La4PbAsTe2 (#10); DFT (LDA) (remark: doubtful: it includes the strain energy of another functional's geometry); enthalpy of formation -1.4 eV per atom
intermetallic Ca2Cu5Al2 (#123); PET-OMAD-S (machine-learned potential); enthalpy of formation -0.1 eV per atom
W2CoNiAl4 (P4/mmm); DFT-r2SCAN; enthalpy of formation -0.3 eV per atom
MgTi3Ir2NiIn2 (Amm2); r2SCAN+rVV10; enthalpy of formation -0.5 eV per atom
intermetallic Pd9NiIn2 (#123); PET-OMat-S (machine-learned potential); enthalpy of formation -0.3 eV per atom
Cs4HgP2 (cesium mercury phosphide) (#166); PET-OMAD-S (machine-learned potential); enthalpy of formation -0.4 eV per atom
Hf2CN4 (#164); DFT-HSE06; enthalpy of formation -1.2 eV per atom
GdCoGe3 (gadolinium cobalt germanide) (#107); PET-OMat-S (machine-learned potential); enthalpy of formation -0.5 eV per atom
AgZnGaSe3 (silver zinc gallium selenide) (#8); DFT-r2SCAN; enthalpy of formation -0.6 eV per atom
ordered Sn2Te2.5S0.5 (#12); DFT-r2SCAN; enthalpy of formation -0.2 eV per atom
TaSnS4 (tantalum tin sulfide) (#187); r2SCAN+D3(BJ); enthalpy of formation -0.7 eV per atom
Ti2InN MAX phase; DFT-HSE06 (remark: doubtful: it includes the strain energy of another functional's geometry); enthalpy of formation -1.2 eV per atom
intermetallic Co6Cu2AgAl6 (#69); DFT-PBEsol; enthalpy of formation -0.2 eV per atom
C26H26Cl2N2S3 (#2); rVV10; enthalpy of formation -0.1 eV per atom
NbMn2Ga (Fm-3m); r2SCAN+rVV10; enthalpy of formation -0.2 eV per atom
NbW2B6 (niobium tungsten boride) (#166); RPA@r2SCAN; enthalpy of formation -0.3 eV per atom
intermetallic Hf2MoPb (#123); DFT-PBEsol; enthalpy of formation -0.1 eV per atom
BaCoC2O6 (R-3m); DFT-r2SCAN; enthalpy of formation -1.9 eV per atom
intermetallic MnIr4CuCd2 (#123); DFT-r2SCAN; enthalpy of formation 0.2 eV per atom
Rb2UBr6 (rubidium uranium bromide) (#225); PET-OMat-S (machine-learned potential); enthalpy of formation -1.7 eV per atom
YHf2N3 (yttrium hafnium nitride) (#139); DFT (LDA) (remark: doubtful: it includes the strain energy of another functional's geometry); enthalpy of formation -2.1 eV per atom
In2SnGeGa2Se6 (#38); PET-OMat-S (machine-learned potential); enthalpy of formation -0.4 eV per atom
K2TiBr6 (potassium titanium bromide) (#87); LAK; enthalpy of formation -1.8 eV per atom; vs observed: K2TiBr6 (phase not stated): formation enthalpy -1493 kJ/mol, or -1.719 eV/atom
intermetallic Co7Fe (#44); MACE-MPA-0 (machine-learned potential); enthalpy of formation 0.0 eV per atom